Computed values

| Compound | Symmetry | Case | Method | Remark | Anisotropic component (A∥ − A_iso)/2 of the ⁹¹Zr hyperfine tensor [MHz] |
|---|---|---|---|---|---|
| monoclinic ZrO2 | P21/c | Hg on Zr's site, charge -1, spin 1/2, about C1 symmetry, nucleus: Zr with 7 O at 2.01 to 2.33 Å, 4.67 Å from the atom with the most spin | PBEsol on HSE06 geometries | this charge is never the stable one; the isotropic part lacks core polarization | -2.64 |
| HfZrO4 | Pc | Sr on Hf's site next to Ta on Hf's site, polar orthorhombic phase, Hf and Zr in alternate (001) planes, charge -2, spin 1/2, about C1 symmetry, nucleus: Zr with 7 O at 2.07 to 2.23 Å, 3.44 Å from the atom with the most spin | DD-PBE0 on HSE06 geometries | hardly checked against measurements for such a metal; the isotropic part lacks core polarization | -0.63 |